DFT results

| Crystal | Space group | Functional | Remark | Incompressibility [GPa] |
|---|---|---|---|---|
| Rb2HOCl | P21/m | MACE-MPA-0 (machine-learned potential) | - | 15 |
| tetragonal Hf2 Mg2 Zr1 | I4/mmm | PET-OMAD-S (machine-learned potential) | - | 68 |
| hexagonal As1 Au1 Ca1 | P63mc | DFT-PBEsol | - | 64 |
| cubic Ge1 Ir1 Pt1 | F-43m | DFT-PBEsol | - | 232 |
| tetragonal As2 Co1 La1 Ru1 | I-4m2 | DFT-PBEsol | - | 117 |
| monoclinic I6 In1 K3 Tl2 | Cm | DFT-PBEsol | - | 15 |
| tetragonal Re3 Ta1 | P4/nmm | DFT-PBEsol | - | 336 |
| tetragonal Rh2 Sc3 Ti1 | P4mm | DFT-PBEsol | - | 98 |
| cubic Mo3 Ni1 | Pm-3n | HISS | - | 291 |
| BaNi2Ge2O7 | I4/mmm | DFT-PBEsol | not the ground state | 174 |
| Cu2ZnSnSeS3 | Cm | MACE-MPA-0 (machine-learned potential) | - | 61 |
| Li4Sr3SnSiN6 | Cm | MACE-MPA-0 (machine-learned potential) | - | 75 |